Crystal  Space group  Theory  Result
Li₄BaAg₂  P4₂/mnm, tetragonal  DFT (r2SCAN)  intraband plasma frequency 3.70 eV; √⟨v_F²⟩ 4.62 ×10⁵ m/s; ρλ 18.0 ×10⁻¹⁶ Ω m²; lowest plasma frequency ω_p 3.66 eV; maximum plasma frequency 3.76 eV; ρλ product along the best axis 18.0 ×10⁻¹⁶ Ω m²
Rb₃PbCl₅  Pnma, orthorhombic  r2SCAN+rVV10 shifted to the HSE06 gap  E_onset (direct absorption, α = 1/μm) 5.46 eV; theoretical optical absorption onset relative to E_g 0.05 eV; E_onset (direct absorption, α = 10/μm) 5.58 eV; direct optical absorption coefficient α at λ = 589 nm 0.00 per μm; ideal solar cell efficiency for a 0.5 μm thick absorber with direct absorption only 0.0 %